r2SCAN meta-GGA predicts that the a-HfO₂/largely disordered Mg₃Ta interface, with 2 O/nm² at the interface (remark: a learned potential made the glass) has a vacuum work function of the separated metal slab of 3.652 eV and an unrelaxed work of adhesion of 2.636 J m-2. r²SCAN+rVV10 gives Cr(110) on SiO2(111) (α-cristobalite structure) an interfacial distance of 1.34 angstrom. HSE06 + SOC predicts that the InAsP (P content 6.25%)/InAlP (In content 75%) heterojunction on a (001) InAs₀.₁₈₇₅P₀.₈₁₂₅ substrate has a conduction band lineup (second layer measured from the first layer) of 0.765 eV, a valence band lineup (first layer measured from the second layer) of 0.531 eV, a theoretical energy gap of the first layer of 0.382 eV and a theoretical energy gap of the second layer of 1.678 eV. r²SCAN+rVV10 gives ScPd₃(111)/Al₄C₃(0001) a shortest distance across the interface of 2.41 angstrom and a potential step due to the interface dipole of 1.18 eV. r²SCAN with HSE06 band edges predicts that ScCo on GaN(0001) (remark: this method failed its lab check) has a φBn of 0.87 eV and a φBp of 2.28 eV. r²SCAN+rVV10 gives the interface between Mg(0001) and diamond-structured C(110) an interfacial distance of 1.65 angstrom. r²SCAN+rVV10 gives TiS₃(001)/SrF₂(111) a work of separation of 0.30 J m-2, a shortest distance across the interface of 3.13 angstrom and a potential step due to the interface dipole of -0.01 eV. r²SCAN+rVV10 with HSE06 band edges predicts that P-3m1 BaMg2Sb2(0001) on P63/mmc LaSeF(0001) has a valence band lineup (film measured from the substrate) of 0.79 eV and a conduction band lineup (film measured from the substrate) of -0.49 eV. r²SCAN+rVV10 with HSE06 band edges gives NaBiO₃(0001)/NiPS₃(001) a valence band lineup (film measured from the substrate) of -0.98 eV and a conduction band lineup (film measured from the substrate) of -1.34 eV. r²SCAN with HSE06 band edges gives the a-HfO₂/crystalline CrNb interface, with 7 O/nm² at the interface (remark: a learned potential made the glass; doubtful) a φBp of 3.635 eV. r²SCAN+rVV10 gives WSe₂(0001)/SrGd₂O₄(100) a work of separation of 0.38 J m-2, a shortest distance across the interface of 3.23 angstrom and a potential step due to the interface dipole of 0.45 eV. r²SCAN+rVV10 with HSE06 band edges predicts that a CoSi(110) contact on BaSrTi₂O₆(100) [perovskite (110)] (remark: this method failed a lab check: a barrier's change between two metals on one substrate) has a φBn of 0.09 eV and a φBp of 3.22 eV.